Simulation summary

With rev-vdW-DF2, we obtain for a two-dimensional crystal of ordered Mo$_{0.5}$W$_{0.5}$Te$_{2}$ (No. 12) (1 layer) a calculated direct gap E$_{g}$,dir of 1.111 eV.
With DFT (PBEsol), we obtain for a C$_{N}$ center (site 2 of 8) in ordered Ge$_{2.5}$Si$_{0.5}$N$_{4}$ (No. 6) (1 in 16) an a-axis lattice constant of 8.036 Å, a b-axis length of 3.047 Å, a unit-cell edge length c of 8.047 Å, a doped-site bond distance d$_{avg}$, averaged over the 3 nearest neighbours of 1.891 Å and a volumetric strain based on volume per atom of 1.199 %.